## ZrWN2 in P-6
SevenNet-l3i5 (machine-learned potential) results
lowest zone-center optical phonon frequency (negative if imaginary): 49.32 1/cm

## TiMo3N4 in P-3m1, trigonal
LAK results
computed band-gap energy: 0.00 eV

## Li2SnWO6 in P4/m, tetragonal, under 10 GPa pressure
DFT-PBEsol results
remark: doubtful
m_h* (harmonic average over directions): 2.902 m₀

## ordered Cd0.25Zn0.75S0.5Te0.5 in Cmm2, orthorhombic, uniaxial [001] strain of +1.5%
DFT-PBEsol results
volume per atom: 24.8 Å³ per atom